Computed values

Q: What does Boltzmann equation in r²SCAN give for orthorhombic Be$_{4}$LiP$_{3}$ [Cmcm] (temperature: 300)?
A: The directionally averaged lattice thermal conductivity κ$_{L}$ at 300 K from the r2SCAN phonon BTE is 12.20 W/(m K), the κ$_{lat}$ along the lowest-conductivity axis (T = 300 K, r²SCAN) is 9.10 W/(m K), the lattice thermal conductivity anisotropy κ$_{max}$/κ$_{min}$ at 300 K (r2SCAN) is 1.91, the mean fractional phonon linewidth ⟨Γ/ω⟩ at T = 300 K from r²SCAN is 1.5 % and the fractional contribution of intermode tunnelling to κ$_{ph}$ at T = 300 K from the phonon Boltzmann equation in r2SCAN is 3.57 %.

Task: estimate the r²SCAN result for orthorhombic Hg$_{2}$Ag$_{3}$Ba$_{2}$ [Cmcm].
Answer: atomic volume 28.8 Å^3/atom

Task: estimate the r²SCAN result for cubic SrNa$_{6}$Br$_{8}$ [Fm$\bar{3}$m].
Answer: net spin moment 0.00 μ_B/atom

Task: estimate the r²SCAN result for tetragonal MoHfN [P4/nmm].
Answer: formation energy -1.28 eV atom⁻¹

Task: estimate the r²SCAN result for BaMgCoN2 [C2/m] (remark: without scattering by spins).
Answer: r2SCAN phonon thermal conductivity in the a direction at 300 K from Boltzmann transport theory 3.51 W/(m K), b-axis κ$_{l}$ at T = 300 K obtained by solving the BTE with the r²SCAN functional 4.67 W/(m K), κ$_{ph}$ ∥ c (300 K, BTE, r2SCAN) 4.10 W/(m K), r2SCAN-BTE orientationally averaged lattice thermal conductivity at 300 K in the isotopically pure limit 4.65 W/(m K) and r2SCAN Boltzmann-transport lattice thermal conductivity κ$_{l}$ along the best-conducting direction at 300 K 5.78 W/(m K)

Q: What does r²SCAN+DMFT at 600 K with no U on the anions, paramagnetic, from the conductivity under 0.5 eV give for HfTi3N4 [Cmmm]?
A: The plasma energy from the DMFT conductivity integrated up to 0.5 eV is 7.17 eV.

Q: What does r²SCAN give for rhombohedral Li$_{2}$Si [R$\bar{3}$m]?
A: The transport spin polarisation P$_{t}$ (negative for minority spin) is 0.00 %, the minimum plasma frequency over all directions is 2.43 eV, the maximum plasma frequency over all directions is 4.78 eV, the ρ × λ is 23.1 10⁻¹⁶ Ω m², the best-axis resistivity scaling figure of merit ρ$_{0}$ × λ is 17.5 10⁻¹⁶ Ω m² and the worst-axis ρλ product is 65.8 10⁻¹⁶ Ω m².

Task: estimate the r²SCAN result for Dy4AlS2 [Cmcm] (remark: 4f moments left out; the magnetic order is undecided).
Answer: net spin moment 0.05 μ_B/atom

Q: What does r²SCAN give for rhombohedral IrZnF$_{6}$ [R$\bar{3}$]?
A: The incompressibility is 39 GPa.

Task: estimate the r²SCAN+rVV10 result for tetragonal ordered Ag$_{2}$Te$_{0.5}$S$_{2.5}$ [I4/m].
Answer: mass per unit volume 6.26 g/cc, formation energy ΔE$_{cp}$ relative to the most competing phases 32 meV atom⁻¹, cohesive energy E$_{c}$ 3.12 eV atom⁻¹ and DOS at the Fermi level 0.42 per eV per atom

Task: estimate the Boltzmann equation in r²SCAN+U, with Zr's mass set to 47.9 result for ZrV2O4 [Cmmm] (temperature: 300, mass of: Zr, mass: 47.9) (remark: without scattering by spins).
Answer: r2SCAN+U phonon thermal conductivity in the b direction at 300 K from the Boltzmann transport equation with one element's atomic mass changed 12.17 W/(m K) and κ$_{L}$ along c at 300 K (r2SCAN+U BTE, modified mass for one element) 28.84 W/(m K)

Task: estimate the r²SCAN result for CaAg2Al3 [P6/mmm].
Answer: incompressibility 81 GPa

Task: estimate the r²SCAN result for DySb [Fm-3m].
Answer: rigidity modulus 42 GPa and Young's modulus (Y) 103 GPa

Q: What does r²SCAN give for monoclinic GaNi$_{2}$S$_{3}$ [Cc]?
A: The light transmittance τ$_{v}$ of a layer of thickness 10 nm under daylight illumination is 67 %, the plasmonic FOM (−Re ε/Im ε) at 633 nm is 0.00, the optical reflectivity at a wavelength of 633 nm is 22 %, the difference in reflectivity between polarization directions at a wavelength of 633 nm is 14 points, the mean imaginary relative permittivity ε″ due to interband transitions in the 800–2500 nm range is 15.0 and the average 700–1350 nm optical absorption per particle volume for a small spherical nanoparticle in water is 11.5 μm² per μm³.

Q: What does r²SCAN give for hexagonal CoSr$_{3}$N$_{3}$ [P6$_{3}$/m] (remark: the magnetic order is undecided)?
A: The net spin moment is 0.00 μ_B/atom.

Q: What does HSE06 give for HP-Bi$_{2}$O$_{3}$?
A: The computed minimum direct band gap is 2.58 eV.
Experimentally, Bi2O3 (β, tetragonal, P-421c) has a band gap of 2.58 eV.